K2In3 in I4/mmm by LDA+SOC -> formation enthalpy -0.18 eV atom⁻¹
tetragonal TlKSe2 in I4/mcm by hybrid DFT (HSE06) -> formation enthalpy -0.74 eV atom⁻¹
Ga3Al2P4Sb in Imm2 by r2SCAN+rVV10 -> formation enthalpy -0.47 eV atom⁻¹
tetragonal AuK2Br4 in P4/mmm by vdW-DF3-opt1 -> formation enthalpy -1.32 eV atom⁻¹
Nb2WRuO8 in Cmmm by r2SCAN+rVV10 -> formation enthalpy -2.30 eV atom⁻¹
monoclinic Sn7Ni4Sr4Si in Cm by AM05 (remark: doubtful: it includes the strain energy of another functional's geometry) -> formation enthalpy -0.47 eV atom⁻¹
monoclinic Sc5SiSe2S3 in C2/m by DFT (PBEsol) -> formation enthalpy -1.69 eV atom⁻¹
trigonal Mn4NbZr in P-3m1 by MS1 (remark: doubtful: it includes the strain energy of another functional's geometry) -> formation enthalpy 0.02 eV atom⁻¹
monoclinic GaAl2Mn3Sc6C3 in C2/m by DFT (r2SCAN) -> formation enthalpy -0.47 eV atom⁻¹
tetragonal SnCu2Au2 in P4/mbm by DFT (r2SCAN) -> formation enthalpy 0.01 eV atom⁻¹
Mg4La2PtCu in Amm2 by DFT (r2SCAN) -> formation enthalpy -0.47 eV atom⁻¹
orthorhombic Co2RhNiMg4Sb4 in I222 by MACE-MPA-0 (machine-learned potential) -> formation enthalpy -0.33 eV atom⁻¹
monoclinic AlWMo4 in C2/m by PET-OMat-S (machine-learned potential) -> formation enthalpy -0.08 eV atom⁻¹
monoclinic W2GeSi3 in P2_1/m by DFT (PBEsol) -> formation enthalpy -0.33 eV atom⁻¹
AgAlSe2 in R-3m by hybrid DFT (HSE06) (remark: doubtful: it includes the strain energy of another functional's geometry) -> formation enthalpy -0.68 eV atom⁻¹
Zr6MnBi2 in P-62m by PET-OMat-S (machine-learned potential) -> formation enthalpy -0.30 eV atom⁻¹